{"formula": "K4AgAuBi2", "sg": "C2/m", "case": "+1% biaxial strain in the (100) plane", "xc": "LDA (VWN)", "hole mass (harmonic mean over directions) [m_e]": 1.072}
{"formula": "D022 TaAl3", "xc": "PET-MAD-S 1.6 (machine-learned potential)", "remark": "without LO-TO splitting", "highest zone-center phonon [cm-1]": 357}
{"formula": "trigonal Ca3P2As4Cl4", "sg": "P3m1, no. 156", "xc": "LDA", "remark": "doubtful", "density of states within about 0.4 eV of the Fermi level [states/eV per atom]": 0.416}
{"formula": "cubic TiNbRu2", "sg": "Fm-3m, no. 225", "case": "5 GPa", "xc": "r2SCAN", "remark": "doubtful", "density of states within about 0.2 eV of the Fermi level [states/eV per atom]": 0.755}
{"formula": "orthorhombic CaZn2", "sg": "Imma, no. 74", "xc": "WC", "volume [Å³/atom]": 20}
{"formula": "monoclinic PbSi7C5Ge3", "sg": "Pm, no. 6", "xc": "PET-OMat-S (machine-learned potential)", "remark": "doubtful: the cell isn't fully relaxed", "formation energy [eV/atom]": 0.3}
{"formula": "trigonal Ti2Si3C5", "sg": "P3m1, no. 156", "case": "+2.4% [1-100] uniaxial strain", "xc": "LDA", "remark": "doubtful", "hole mass (harmonic mean over directions) [m_e]": 0.698}
{"formula": "TlGaSeTe", "sg": "P-6m2", "case": "at 1 GPa", "xc": "PBE+D3(BJ)", "volume [Å³/atom]": 29}